Calculations on Br5 I1 Nb1 Te2 (P-1) with r²SCAN+rVV10 yield a density of 4.83 g/cm³ and an energy above competing phases of 46 meV/atom.
With r²SCAN, we obtain for Mn2NiZnAs2 (C2) a formation energy of -0.2 eV per atom.
Calculations on Ce1 Co1 Si2 (Cmcm) with r²SCAN yield a density of 6.38 g/cm³, an energy above competing phases of -20 meV/atom, a cohesive energy of 5.24 eV/atom and a states at Fermi level of 0.78 per eV per atom.
Calculations on Br6 Cs2 Ti1 (Fm-3m) with an optimally tuned hybrid (PBE-based) yield a tuned share of exact exchange at short range of 41.2 % and a spread of the Wannier function that it's tuned on of 7.09 Å².
With HSE, we obtain for Pb1 S1 Se1 Sn1 (P2₁/m) a theoretical least direct gap of 1.24 eV.
With r²SCAN+rVV10, we obtain for LiMo3NS5 (Cm) a formation energy of -1.0 eV per atom.
With r²SCAN, we obtain for Z-phase CrTaN (P4/nmm) a theoretical band gap of 0.0 eV.
Calculations on Ca1 Sn1 Sr1 (F-43m) (temperature: 300, doping: 20) with a constant relaxation time in r²SCAN with spin-orbit coupling yield a Seebeck coefficient with 10²⁰ electrons per cm³ at 300 K from the bands alone of -132 μV/K and a Seebeck coefficient with 10²⁰ holes per cm³ at 300 K from the bands alone of 323 μV/K.
With r²SCAN, we obtain for Hf1 Ir3 Sb3 Zr2 (Imm2) a density of 11.43 g/cm³ and a cohesive energy of 6.28 eV/atom.
With r²SCAN, we obtain for Mn2FeNi (P4/mmm) a net magnetic moment of 0.5 μB per atom.
Calculations on RbMnVO4 (P63) with GGA-PBE yield a largest atomic moment of 3.67 μB, a magnetisation of 0.00 T and a lead of parallel spins over the best other order of -33 meV per magnetic atom.
Calculations on F6 Na3 Sc1 (Fm-3m) with r²SCAN yield a net magnetic moment of 0.0 μB per atom.
With r²SCAN, we obtain for O5 Sc2 Tc1 (C2/m) a net magnetic moment of 0.4 μB per atom.
With r²SCAN, we obtain for As1 Cr1 In2 Te3 (R3m) a volume of 31 Å³ per atom.
With PET-MAD, by classical dynamics, we obtain for Co3 Hf2 Si1 (P6₃/mmc) (temperature: 1600) a mean linear thermal expansion from 300 K to 1600 K in dynamics under a universal potential of 10.0 10⁻⁶/K.
With r²SCAN, we obtain for Co2BeGe2 (P-3m1) a bulk modulus of 173 GPa.